We ran r²SCAN on CoNiAl<sub>2</sub> (P4/mmm) and found that its net magnetic moment is 0.18 μB/atom.
When the (110) face of CoPd<sub>2</sub>Al<sub>3</sub> (P4/mmm) (4.1 Å thick layer) is calculated with r²SCAN, the net magnetic moment is 0.23 μB/atom.
We ran PBEsol on Tl<sub>2</sub>MnSnBr<sub>6</sub> (R-3) and found that its net magnetic moment is 0.50 μB/atom.
When the (11-20) face of RbGdO<sub>2</sub> (R-3m) (7.0 Å thick layer) is calculated with LDA, the net magnetic moment is 1.75 μB/atom.
We ran PBEsol on the (10-10) surface of LiTl2TiCl6 (P-3m1) (17.8 Å film) and found that its net magnetic moment is 0.10 μB/atom.
We ran PBEsol on the (11-20) face of KTbS<sub>2</sub> (R-3m) (4.0 Å thick layer) and found that its net magnetic moment is 1.50 μB/atom.
We ran TM on the (100) face of FeRhPd (P4/nmm) (6.7 Å thick layer) and found that its net magnetic moment is 1.32 μB/atom.
We ran PBEsol on a (001) film of Hf2CoNi6 (about 12 Å thick (on the ordered crystal's own axes), with Pt for the outermost Ni) and found that its net magnetic moment is 0.16 μB/atom.
When a 2D form of InCrS<sub>3</sub> (Cmc2<sub>1</sub>) (1-layer slab) is calculated with LDA, the net magnetic moment is 0.60 μB/atom.
We ran BEEF-vdW on Co<sub>2</sub>Ni (I4<sub>1</sub>/amd) and found that its net magnetic moment is 1.29 μB/atom.
We ran HSE06 on a slab cut parallel to the (010) plane of Bi<sub>2</sub>InSbTe<sub>6</sub> (~10 Å thick, indexed on the ordered crystal's axes, outermost Sb replaced by V) and found that its net magnetic moment is 0.20 μB/atom.
We ran LDA on a (0001) film of Fe (about 8 Å thick) and found that its net magnetic moment is 0.30 μB/atom.
When a slab cut parallel to the (110) plane of V<sub>2</sub>Ga (thickness ≈ 11 Å, Sn substituted for the outermost Ga) is calculated with LDA, the net magnetic moment is 0.10 μB/atom.
When the (0001) face of D019 Co<sub>3</sub>Pt (P6<sub>3</sub>/mmc) (8.2 Å thick layer) is calculated with r²SCAN, the net magnetic moment is 1.57 μB/atom.
We ran HISS on the (001) face of FeCoNi<sub>3</sub> (Cmcm) (3.5 Å thick layer) (remark: doubtful: the cells may be in different spin or electronic states, so their differences needn't come from the stated change) and found that its net magnetic moment is 1.59 μB/atom.
When MnFeAu<sub>8</sub>Zn<sub>6</sub> (I4/mmm) is calculated with WC, the net magnetic moment is 0.44 μB/atom.
We ran r²SCAN on the (10-10) surface of WCo5 (P-62m) (7.5 Å film) and found that its net magnetic moment is 1.22 μB/atom.
When the (001) face of Co<sub>2</sub>Cu<sub>2</sub>Al (I4/mmm) (14.2 Å thick layer) is calculated with HISS (remark: doubtful: the cells may be in different spin or electronic states, so their differences needn't come from the stated change), the net magnetic moment is 0.63 μB/atom.
When LuFeNO (P4/mmm) is calculated with vdW-DF, the net magnetic moment is 0.95 μB/atom.
When the (010) face of α-Cu<sub>2</sub>V<sub>2</sub>O<sub>7</sub> (10.2 Å thick layer) is calculated with WC (remark: not the ground state), the net magnetic moment is 0.00 μB/atom.
When V2FePt3 (Cmmm) is calculated with r2SCAN+rVV10 (remark: not the ground state), the net magnetic moment is 0.48 μB/atom.
We ran r²SCAN on the (110) surface of NbMnRuIr (F-43m) (6.5 Å film) and found that its net magnetic moment is 1.00 μB/atom.
We ran r²SCAN on a slab cut parallel to the (10-10) plane of Hf<sub>2</sub>Si (thickness ≈ 12 Å, Ti substituted for the outermost Hf) and found that its net magnetic moment is 0.20 μB/atom.
We ran PBEsol on the (10-11) face of Co<sub>3</sub>Cu<sub>2</sub> (R-3m) (4.3 Å thick layer) and found that its net magnetic moment is 1.03 μB/atom.
When the (110) face of elpasolite K<sub>2</sub>NaCrF<sub>6</sub> (8.8 Å thick layer) is calculated with LDA, the net magnetic moment is 0.30 μB/atom.
We ran PBEsol on a slab cut parallel to the (010) plane of Mn<sub>2</sub>Ir (thickness ≈ 7 Å, Co substituted for the outermost Ir) (remark: doubtful: the cells may be in different spin or electronic states, so their differences needn't come from the stated change) and found that its net magnetic moment is 0.93 μB/atom.
When SrFeO<sub>6</sub>I (P312) is calculated with HSE06 (remark: not the ground state; doubtful: two programs disagree under PBEsol), the net magnetic moment is 0.56 μB/atom.
When tetragonal TmPd2Si2 (I4/mmm) is calculated with PBEsol+SOC, the net magnetic moment is 0.24 μB/atom.
We ran r2SCAN+SOC on the (0001) face of SmOF (R-3m) (12.8 Å thick layer) and found that its net magnetic moment is 1.66 μB/atom.
When a slab cut parallel to the (111) plane of Y<sub>2</sub>FeGa<sub>6</sub> (~15 Å thick, indexed on the ordered crystal's axes, outermost Ga replaced by Zn) is calculated with r²SCAN, the net magnetic moment is 0.30 μB/atom.
When Cs2ReFBr5 (I4mm) is calculated with HISS (remark: not the ground state), the net magnetic moment is 0.33 μB/atom.
We ran HSEsol on Ba<sub>2</sub>CaRuO<sub>6</sub> (Fm-3m) (remark: not the ground state) and found that its net magnetic moment is 0.20 μB/atom.